DFT results

PBEsol predicts that a NaBTiO4(100) slab in I-4 (12.3 Å thick film) has an ionization energy of 5.11 eV.

HSE06 predicts that a Sc dopant on a Hf site in HfRuGa5 in P4/mmm (1 out of 4) has a density of states within about 0.4 eV of the Fermi level of 0.271 states/eV per atom.

TASK gives Cs2LiIrBr6 in P-3m1 (remark: doubtful) a hole mass (harmonic mean over directions) of 2.931 m_e.

MS-B86bl predicts that an InAu2Sb(110) slab in P4/mmm (5.6 Å thick film) (remark: doubtful: it includes the strain energy of another functional's geometry) has a surface energy of 0.39 J/m2.

N12 gives a Pb dopant on a Ga site in CaZn2GaSi in I-4m2 (1 out of 5) a density of states within about 0.4 eV of the Fermi level of 0.287 states/eV per atom.

r²SCAN+SOC gives Ti2TaNbC3 in R3m a density of states within about 0.4 eV of the Fermi level of 0.539 states/eV per atom.

MACE-MPA-0 (machine-learned potential) predicts that CoPt2Ni2 in R3m has an energy of formation of 0.03 eV/atom.

r²SCAN-L predicts that TaRh in P4/nmm has an energy of formation of -0.40 eV/atom.

r²SCAN+SOC predicts that W2B in I4/mcm has a density of states within about 0.4 eV of the Fermi level of 0.491 states/eV per atom.

HSE06 gives an In3Ga2PSb4(11-20) slab in R3m (6.6 Å thick film) an electron affinity of 4.35 eV.

SCAN+rVV10 predicts that a slab model of the (001) surface of PaCl4 (roughly 8 angstroms thick) has an ionization energy of 4.96 eV.

r²SCAN+SOC predicts that BaPt4Al4 in I4/m has a theoretical band gap of 0.00 eV.

vdW-DF2 gives RuPd5Pt3 in Imm2 (remark: doubtful) a net moment of 0.52 μB/atom.

HSE06+D3 predicts that a sheet of Hf3TiSe8 in P2/m (2 layers) has an ionization energy of 5.89 eV.

PBEsol predicts that a neutral Nb-on-Ta antisite (8-fold site) in Ta3NbMo2 in P4/mmm (24-atom cell, from the pure elements) has a defect formation energy of 0.12 eV.

PET-OMat-S (machine-learned potential) gives a neutral Al vacancy defect in NpAl3 in Pm-3m (Al-rich case, periodic cell with 32 atoms) a defect formation energy of 1.81 eV.

r2SCAN gives Mg5Rh6Te in Cmmm a density of states within about 0.4 eV of the Fermi level of 0.272 states/eV per atom.

MACE-MPA-0 (machine-learned potential) gives ZrCo2P2 in I4/mmm a bulk modulus of 200 GPa.

r2SCAN gives TaV4Ga3 in Immm a lattice constant a of 3.420 Å, a lattice constant b of 4.136 Å, a lattice constant c of 16.18 Å, a density of 8.614 g/cm³, a mean distance to the nearest neighbour of 2.589 Å and a shortest distance between two atoms of 2.518 Å.

PBEsol gives a Pt dopant on an Au site in Mg2Y3Au2AgIn in Cm (1 out of 6) a substitution energy of -0.64 eV.

r²SCAN+rVV10 gives a freestanding sheet of MnTeMoO6 in P2_12_12 (1L nanosheet) (remark: not the ground state) a theoretical band gap of 1.58 eV.

r²SCAN+D3(BJ)-ATM predicts that a Ru dopant on a Mo site in 2H-MoSe2 (1 out of 8) has a net spin moment of the cell of 1.972 μB and a largest spin moment on one atom of 0.688 μB.

HSE06 predicts that K3NaAu2As2 in Pm has a theoretical band gap of 1.31 eV.

r²SCAN+SOC predicts that MgLaPd2 in R-3m has a density of states within about 0.4 eV of the Fermi level of 0.439 states/eV per atom.